{"formula": "oxidative addition Rh(acac)(cod)(g) + SiH2Cl2(g) → RhH(SiHCl2)(acac)(cod)(g)", "case": "acac: acetylacetonate, cod: 1,5-cyclooctadiene", "xc": "ωB97X-D3(BJ)", "entropy of reaction at 298 K and 1 bar [J/(mol K)]": -173.6, "zero-point vibrational energy contribution to the heat of reaction [kJ mol⁻¹]": 5.9}
{"formula": "cubic diamond (carbon)", "case": "Be_C–B_C complex, charge 0, nearly C3v symmetry", "xc": "PBEsol at r²SCAN's lattice", "average distance between the defect B atom and 3 neighboring C atoms [Å]": 1.534, "average distance between the defect Be atom and 2 neighboring C atoms [Å]": 1.603}
{"formula": "MgAl2O4 spinel", "sg": "Fd-3m", "case": "B on Al's site", "xc": "r²SCAN with HSE06 band edges + a polaron self-interaction correction", "remark": "such peaks were too low in GaN", "photoluminescence peak energy for radiative recombination of a conduction-band electron with the defect in charge state +1 [eV]": 3.81}
{"formula": "adsorbate-free α-Al2O3(0001)", "case": "ordered monolayer of the carboxylic acid C13H10O2 (R-COOH → RCOO* + H*, R = biphenyl-4-yl, H* on a surface anion), 5.11 molecules per nm², 2 per cell", "xc": "BEEF-vdW on rev-vdW-DF2 geometries", "remark": "this kind of calculation missed its lab check; such changes were mostly too negative", "vacuum level shift ΔE_vac on coating, excluding band bending [eV]": -0.92}
{"formula": "hydrolysis of the Si–N bond in the SiCN cluster model Si(NH2)3-NHSi(CH3)3 by H2O in aqueous solution", "case": "3 further explicit waters, in pure water, associative path", "xc": "LC-ωPBE-D3(BJ)/SMD//B3LYP-D4", "remark": "this method missed its lab check", "G(INT3, adduct) − G(separated reactants) at 25 °C [kJ mol⁻¹]": 3.3, "relative Gibbs energy of TS4 (Si-N bond breaking, 25 °C, separated reactants set to zero) [kJ mol⁻¹]": 13.5, "G_rel of the product complex (25 °C, reference: infinitely separated reactants) [kJ mol⁻¹]": -42.6}
{"formula": "O vacancy in the vicinity of the a-InGaZnO4/a-HfO2 interface", "case": "0.1 Å into the amorphous InGaZnO4 from interface 2, total charge +1, reaction: H in the O vacancy → the vacancy + H on a nearby anion", "xc": "HSE06 + transition-state theory with a kT/h prefactor", "remark": "one path at one site in one model; the products have a lower arrangement; not checked against measurements", "log10(k_reverse [s⁻¹]) at 125 °C, incl. ZPE": 10.2, "log10(k_reverse [s⁻¹]) at 400 °C, incl. ZPE": 11.5}
{"formula": "lone Co adatom on 1.5% biaxially compressed Cu(100)", "xc": "transition-state theory on RPBE with r²SCAN+rVV10's prefactor", "remark": "not checked against measurements; the prefactor is assumed, and may be tenfold off", "per-path rate constant for adatom exchange with a surface atom at 25 °C [s⁻¹]": 0.019, "per-path rate constant for adatom exchange with a surface atom at 100 °C [s⁻¹]": 14, "per-path rate constant for adatom exchange with a surface atom at 250 °C [s⁻¹]": 26000, "per-path rate constant for adatom exchange with a surface atom at 400 °C [s⁻¹]": 1.7e+06}
{"formula": "formation of [TiO(H2PO4)2(H2O)3] and H2O from [TiO(HPO4)(H2O)4] and H3PO4 in aqueous solution", "case": "ligand, in any protonation state: phosphate", "xc": "ωB97M-V/SMD//B3LYP-D4 with 12 explicit outer waters", "remark": "not checked against measurements, and ωB97M-V/SMD's mean absolute error on binding constants is 1.8 log units", "decimal logarithm of the equilibrium constant K at 25 °C": 5.2, "standard reaction Gibbs energy at 25 °C [kJ mol⁻¹]": -29.7}
{"formula": "transfer of one CH3CH(CH3)O ligand from adsorbed Al(CH3CH(CH3)O)I2 to the Al-terminated γ-TiAl(110) surface to leave adsorbed AlI2", "xc": "RPBE//rev-vdW-DF2", "remark": "this method puts whole depositions too far uphill", "Δ_rE for separately adsorbed species [eV]": 0.22}
{"formula": "the gas-phase reaction Mo(cyclo[CH2CHCHCHCHCHCH])(CO)2 + B(OH)(OSiH3)2 → MoH(cyclo[CH2CHCHCHCHCHCH])(OB(OSiH3)2)(CO)2", "case": "second reactant: a molecular model of boron's hydroxyl; surface modeled: silica", "xc": "ωB97X-D3(BJ)", "Hirshfeld charge on Mo in the product [e]": 0.43}
{"formula": "dissociation of adsorbed Si2H6 into 2 adsorbed SiH3 on the Si-terminated NiSi2(111) surface", "xc": "r²SCAN+rVV10//rev-vdW-DF2", "remark": "the same calculation in rev-vdW-DF2 missed its lab check; a lower path, on which other bonds change too, may exist", "activation energy from the adsorbed reactant [eV]": 0.86, "transition-state energy relative to the gas-phase reactant [eV]": 0.51}
{"formula": "Zn/Hf co-doped rocksalt GaN with 8.33% Zn and 8.33% Hf on the cation sites", "case": "stress-free, one quasi-random Ga40Zn4Hf4N48 cell", "xc": "HSE06 on r²SCAN+rVV10 geometries", "remark": "this method missed its lab check", "theoretical electronic band gap (counting any defect levels) [eV]": 2.13}
{"formula": "an O vacancy with added 2 F near the interface of amorphous SiO2 on amorphous InGaZnO4 (model 2)", "case": "1.7 Å into the amorphous SiO2 from interface 1", "xc": "DFT (r2SCAN)", "remark": "one site in one model; includes a wider rearrangement of the stack; not checked against measurements", "passivation energy with respect to molecular F2 for E_F at midgap of amorphous InGaZnO4 (exothermic < 0) [eV]": -9.03, "passivation energy by reaction with 2 HF molecules and release of H2, negative if exothermic, Fermi level at midgap of amorphous InGaZnO4 [eV]": -3.40}
{"formula": "vacancy-compensated In-doped Pca2₁ Hf0.5Zr0.5O2, In on 18.8% of cation sites and vacancies on 4.69% of O sites", "case": "stress-free, one quasi-random Hf13Zr13In6O61 cell", "xc": "DFT (PBEsol)", "remark": "the polar phase is strongly distorted; a more distorted form of the stress-free polar phase is lower", "mean static k value at fixed strain": 26.8, "long-axis (a) static dielectric constant, strain-clamped": 23.8, "κ along b (static, fixed strain)": 27.6, "polar-axis (c) static dielectric constant, strain-clamped": 29.1}
{"formula": "ZnInGaO4", "sg": "R3m", "case": "Li on Ga's site", "xc": "hybrid DFT (HSE06)", "ZPL energy for electron capture by the -1 charge state [eV]": 1.45, "Franck–Condon shift for electron capture at charge -1 [eV]": 1.16, "average phonon energy ⟨ħω⟩ for electron trapping at a defect of charge -1 [meV]": 46, "lower bound on the HR factor for electron capture at charge -1": 25.3, "classical electron capture barrier for charge state -1 [eV]": 0.02}
{"formula": "Ge2H6 adsorbed on α-cristobalite SiO2(101) with 4.9 single silanols per nm²", "case": "coverage 0.61 per nm², intact", "xc": "r²SCAN+rVV10", "remark": "this method missed its lab check", "energy of adsorption, negative when adsorption is favorable [eV]": -0.36}
{"formula": "isolated neutral H–Cs diatomic system", "case": "lowest electronic state found, spin-unrestricted", "xc": "scalar-relativistic r²SCAN", "⟨S²⟩ at 0.25 Å": 0.59, "⟨S²⟩ at 0.3 Å": 2.00, "⟨S²⟩ at 0.35 Å": 2.00, "⟨S²⟩ at 0.4 Å": 2.00, "⟨S²⟩ at 0.45 Å": 0.66, "⟨S²⟩ at 0.5 Å": 0.27}
{"formula": "CH3CCH* → CH3CC* + H* on the Si-terminated (10-11) surface of hexagonal MoSi2", "xc": "harmonic transition-state theory on r²SCAN+rVV10//rev-vdW-DF2", "remark": "the same calculation in rev-vdW-DF2 missed its lab check on barriers; a much lower path may exist", "log10 k_fwd (s⁻¹) at 200 °C": -2.9, "log10 k_fwd (s⁻¹) at 300 °C": -0.1, "log10 k_fwd (s⁻¹) at 400 °C": 1.9, "log10 k_b (s⁻¹ per site, unit coverages) at 300 °C": 0.6, "log10 of the reactive sticking coefficient at 300 °C": 0.0}
{"formula": "amorphous In-Ga oxide (In:Ga = 1:1)", "case": "Ga atom (bonded to 5 O; 3.42 Å from the defect) at an O vacancy (charge +2; the missing O was bonded to 2 In and 1 Ga; nearest metals In at 2.2 Å, In at 2.4 Å, Ga at 2.8 Å, Ga at 3.1 Å and Ga at 3.4 Å)", "xc": "LAK on r²SCAN geometries", "remark": "such values missed their lab check; a learned potential made the glass; includes a lasting rearrangement of the glass", "nuclear quadrupole coupling constant C_Q of ⁷¹Ga [MHz]": -18.5}
{"formula": "amorphous Si3N4 surface with 4.3 NH2 nm⁻² and 4.3 NH nm⁻²", "case": "reaction N-H* + Ru(EtCp)2 → N-Ru(EtCp)* + EtCpH (Ru(EtCp)2 = bis(ethylcyclopentadienyl)ruthenium) at a full inhibitor layer of dichlorodimethylsilane (bound by SiMe2Cl2 + H* → SiC2H6Cl* + HCl; 2.6 per nm²), less one molecule per cell,, 1.16 nm² cell, gas at 10 Pa", "xc": "transition-state theory on r²SCAN+rVV10", "remark": "not checked against measurements; its edge-sharing tetrahedra may be unusually reactive; one patch of a glass that a learned potential made; the slab has a lower form; with estimated vibrations", "250 °C desorption rate constant of the gaseous product, as log10(k/s⁻¹)": 8.9, "log10 γ (γ = reaction probability per collision) at 250 °C": -23.3}
{"formula": "cubic indium sesquioxide", "case": "Bi_In center, on the In site with 6 O neighbours at a mean 2.19 Å, net spin 0 μB at charge +2 and 1 μB at charge +1, in a metastable form at charge +2", "xc": "DD-r²SCAN", "remark": "such values missed their lab check", "vertical defect-to-conduction-band transition energy, initial charge +1 [eV]": 2.41}
{"formula": "a-In–Ga–Zn–O with cation ratio In:Ga:Zn = 2:1:2", "case": "Zn atom (bonded to 4 O; 3.63 Å from the defect) at an O vacancy (charge +2; the missing O was bonded to 2 In and 1 Zn; nearest metals In at 2.3 Å, In at 2.4 Å, Zn at 2.8 Å, In at 2.8 Å and In at 3.1 Å)", "xc": "DFT (r2SCAN)", "remark": "not checked against measurements; a learned potential made the glass; without the cell's charged background, about 0.2 eV higher per unit of positive charge; with the core hole its sign may differ", "initial-state ΔBE(Zn 1s) vs. the Zn mean in the defect-free film [eV]": 0.31, "ΔE_B(Zn 1s, initial state) with respect to the same site in the defect-free cell [eV]": -0.03}
{"formula": "monoclinic hafnium dioxide", "case": "H_i–Si_Hf complex, charge +1, atom: O with 1 H at 0.99 Å, 3 Hf at 2.18 to 2.31 Å and 1 O at 2.69 Å, 1.0 Å from the defect", "xc": "DFT (r2SCAN)", "ground-state Bader charge of O [e]": -1.39, "shift in the QTAIM atomic charge of O from its value in the defect-free crystal [e]": -0.04}
{"formula": "an O vacancy holding one H in amorphous Ga-Zn oxide (Ga:Zn = 1:2)", "case": "charge 0, with H bonded to Ga at 1.55 Å, and 2.74 Å from the nearest O", "xc": "DFT (r2SCAN)", "remark": "a learned potential made the glass", "Bader atomic charge of H [e]": -0.38}
{"formula": "heavily doped SiGe (F-43m) with 1.56% substitution of Si by N ([N] = 3.7×10²⁰ cm⁻³)", "case": "ordered alloy, periodic array of neutral dopants, at the undoped r2SCAN lattice", "xc": "DFT (r2SCAN)", "remark": "not checked against measurements", "mean stress-free linear lattice strain [%]": -0.233, "relative change in lattice parameter per unit dopant concentration [Å3]": -6.35, "theoretical strain-only band gap change ΔE_g on doping [eV]": -0.011}
{"formula": "a-In–Ga–Zn–O with cation ratio In:Ga:Zn = 3:1:1", "case": "O atom (neighbours In at 2.05 Å (which has 5 O), In at 2.25 Å (5 O), In at 2.27 Å (5 O), In at 2.32 Å (6 O)), defect-free, quenched sample 1", "xc": "HSE06 ΔSCF on r²SCAN geometries", "remark": "not checked against measurements; a learned potential made the glass", "oxygen 1s core-level binding energy minus its mean value in the film without defects [eV]": 0.03}
{"formula": "wurtzite GaN with Be on 4.17% of the cation sites and Ti on 4.17% of the cation sites", "case": "stress-free, one quasi-random Ga44Be2Ti2N48 cell", "xc": "DFT (PBEsol)", "remark": "not checked against measurements", "stiffened longitudinal acoustic velocity along c [km/s]": 7.93}
{"formula": "the reaction [NiCl2]2(g) + 4 SiH2Cl2(g) → Ni2Si(s) + 3 SiCl4(g) + 4 H2(g)", "xc": "ωB97M-V with measured sublimation enthalpies and rev-vdW-DF2's formation energy of the solid", "remark": "this method missed its lab check", "heat of reaction at 298 K (ΔH) [eV]": -6.15}
{"formula": "hafnium orthosilicate", "sg": "I41/amd", "case": "P_Si center, charge 0, spin 1/2, about C2 symmetry, nucleus: Si with 4 O at 1.62 to 1.63 Å, 5.5 Å from the atom with the most spin, mean of 2 alike", "xc": "r²SCAN on HSE06 geometries", "remark": "this charge is never the stable one", "atomic spin population (Voronoi partitioning) [electrons]": 0.001}
{"formula": "AlN, layered hexagonal, buckling suppressed by constraint, cation-site dopants Mg (25%) and Ti (25%)", "case": "stress-free, one quasi-random Al24Mg12Ti12N48 cell", "xc": "DFT (PBEsol)", "remark": "not checked against measurements", "unit-cell dimension a [Å]": 3.413, "cell parameter c [Å]": 4.201}
{"formula": "F at an interstitial site in amorphous In-Ga-Zn oxide (In:Ga:Zn = 3:1:2 at. ratio)", "case": "at a site where it rests at charge -1 as a fluoride ion, with F bonded to Zn at 1.93 Å, Zn at 2.09 Å, Zn at 2.16 Å, Fermi level at the conduction band minimum, against ½F2", "xc": "hybrid DFT (HSE06)", "remark": "a learned potential made the glass; not checked against measurements; one site in one model; includes a lasting rearrangement of the glass", "charged-state formation energy (q = -1) [eV]": -3.29}
{"formula": "Au2GaMg", "sg": "P63/mmc", "xc": "r²SCAN + Boltzmann transport", "remark": "this method missed its lab check", "a-axis phonon-limited resistivity at 673 K [uOhm cm]": 15.5, "c-axis phonon-limited resistivity at 673 K [uOhm cm]": 45.2, "orientationally averaged phonon-limited resistivity at 673 K [uOhm cm]": 19.9}